Computed values

- CuO₂Sn(100) slab (space group I4mm), 7.7 Å thick: GGA-PBE D(E) averaged from about 0.2 eV below to about 0.2 eV above EF 0.482 states/eV per atom, spin polarization P close to the Fermi level -40.41 %, maximum site-projected spin moment 0.350 Bohr magnetons
- AuGaLi₂(110) slab (space group F4̄3m), 8.7 Å thick: DFT-LDA D(E) averaged from about 0.2 eV below to about 0.2 eV above EF 0.259 states/eV per atom
- InSe₂Ta(112̄0) slab (space group P6̄m2), 6.8 Å thick: GGA-PBE D(E) averaged from about 0.2 eV below to about 0.2 eV above EF 0.438 states/eV per atom
- ordered Sn₀.₅Ge₀.₅(001) slab (space group Pmma), 18.8 Å layer with hydrogen surface passivation: PBE+D3(BJ) (remark: doubtful) D(E) averaged from about 0.2 eV below to about 0.2 eV above EF 0.054 states/eV per atom
- TaAl (space group P-6m2), (11-20) surface, 8.8 Å film: r2SCAN meta-GGA D(E) averaged from about 0.2 eV below to about 0.2 eV above EF 0.607 states/eV per atom
- CoFe₄, (100) slab, ~11 Å thick ({211} of the parent cubic lattice), outermost Fe replaced by Ru: GGA-PBEsol (remark: doubtful) D(E) averaged from about 0.2 eV below to about 0.2 eV above EF 1.114 states/eV per atom, spin polarization P close to the Fermi level 0.73 %
- fluorite-type H₂Lu(111) slab, 8.7 Å thick: r2SCAN+D3(BJ) D(E) averaged from about 0.2 eV below to about 0.2 eV above EF 0.130 states/eV per atom
- IrNiSi2 (space group Pmm2), (110) surface, 6.7 Å film: GGA-PBE D(E) averaged from about 0.2 eV below to about 0.2 eV above EF 0.403 states/eV per atom
- Au (space group Fm-3m), (001) surface, 6.2 Å film: GGA-PBE D(E) averaged from about 0.2 eV below to about 0.2 eV above EF 0.308 states/eV per atom
- CoFe(001) slab (space group Imma), 7.9 Å thick: r2SCAN meta-GGA D(E) averaged from about 0.2 eV below to about 0.2 eV above EF 0.553 states/eV per atom, spin polarization P close to the Fermi level -59.12 %, maximum site-projected spin moment 3.066 Bohr magnetons
- hexagonal B₂Nb(112̄0) slab, 6.2 Å thick: DFT-LDA (remark: doubtful) D(E) averaged from about 0.2 eV below to about 0.2 eV above EF 0.218 states/eV per atom
- 1T-S₂Ta (space group P3̄m1), nanosheet, 2-layer slab: r2SCAN meta-GGA D(E) averaged from about 0.2 eV below to about 0.2 eV above EF 0.467 states/eV per atom
- BFeNi(010) slab (space group Ima2), 5.0 Å thick: vdW-DF-cx D(E) averaged from about 0.2 eV below to about 0.2 eV above EF 0.879 states/eV per atom, spin polarization P close to the Fermi level -56.20 %, maximum site-projected spin moment 2.787 Bohr magnetons
- Ta2C (space group Fd-3m), (001) surface, 8.8 Å film: r2SCAN meta-GGA D(E) averaged from about 0.2 eV below to about 0.2 eV above EF 0.605 states/eV per atom
- β-NNb₂(101̄0) slab, 4.6 Å thick: revPBE D(E) averaged from about 0.2 eV below to about 0.2 eV above EF 0.702 states/eV per atom
- CoGe₂NiSi₂(112̄0) slab (space group R3̄m), 7.7 Å thick: GGA-PBEsol D(E) averaged from about 0.2 eV below to about 0.2 eV above EF 0.434 states/eV per atom
- HfSn, (112̄0) slab, thickness ~8 Å, Li replacing the outermost Hf atoms: GGA-PBEsol D(E) averaged from about 0.2 eV below to about 0.2 eV above EF 0.666 states/eV per atom
- Ag₂Sc, (100) slab, slab thickness of about 7 Å: GGA-PBE D(E) averaged from about 0.2 eV below to about 0.2 eV above EF 0.809 states/eV per atom
- epsilon-NTa(101̄0) slab (space group P6̄2m), 12.0 Å thick: GGA-PBEsol D(E) averaged from about 0.2 eV below to about 0.2 eV above EF 0.356 states/eV per atom
- B₂FeNi₃(110) slab (space group Fmm2), 7.2 Å thick: GGA-PBEsol (remark: not the ground state) D(E) averaged from about 0.2 eV below to about 0.2 eV above EF 0.847 states/eV per atom, spin polarization P close to the Fermi level -43.71 %, maximum site-projected spin moment 2.523 Bohr magnetons
- WC-type TaC (space group P-6m2), (11-20) surface, 10.6 Å film: RPBE D(E) averaged from about 0.2 eV below to about 0.2 eV above EF 0.601 states/eV per atom
- HfTa2C3 (space group Immm), (001) surface, 9.6 Å film: GGA-PBEsol D(E) averaged from about 0.2 eV below to about 0.2 eV above EF 0.359 states/eV per atom
- RhRu₂(001) slab (space group Cmcm), 4.3 Å thick: r2SCAN meta-GGA D(E) averaged from about 0.2 eV below to about 0.2 eV above EF 1.351 states/eV per atom
- AuIn₂Ni₂(112̄0) slab (space group P3m1), 6.4 Å thick: GGA-PBEsol D(E) averaged from about 0.2 eV below to about 0.2 eV above EF 0.592 states/eV per atom
- NiPdSi₂(100) slab (space group P2₁), 4.5 Å thick: r2SCAN meta-GGA D(E) averaged from about 0.2 eV below to about 0.2 eV above EF 0.384 states/eV per atom
- ScSi₄Zr₃(100) slab (space group Imm2), 7.6 Å thick: DFT-LDA D(E) averaged from about 0.2 eV below to about 0.2 eV above EF 0.686 states/eV per atom
- LiPt (space group P6̄m2): GGA-PBEsol D(E) averaged from about 0.2 eV below to about 0.2 eV above EF 0.312 states/eV per atom, average vF 8.530 10⁵ m/s
- CuNiO₄(110) slab (space group Imma), 6.0 Å thick: GGA-PBE D(E) averaged from about 0.2 eV below to about 0.2 eV above EF 0.510 states/eV per atom, spin polarization P close to the Fermi level -70.70 %, maximum site-projected spin moment 0.293 Bohr magnetons
- Ru(111) slab (space group Fm3̄m), 6.5 Å thick: RPBE D(E) averaged from about 0.2 eV below to about 0.2 eV above EF 0.955 states/eV per atom
- B1 LaSe: DFT-LDA D(E) averaged from about 0.2 eV below to about 0.2 eV above EF 0.575 states/eV per atom, average vF 7.075 10⁵ m/s
- LiSc (space group P4/nmm): BLYP D(E) averaged from about 0.2 eV below to about 0.2 eV above EF 1.204 states/eV per atom
- rutile VO2 (space group P42/mnm), (100) surface, 11.3 Å film: DFT-LDA D(E) averaged from about 0.2 eV below to about 0.2 eV above EF 0.548 states/eV per atom, spin polarization P close to the Fermi level 54.84 %, maximum site-projected spin moment 1.155 Bohr magnetons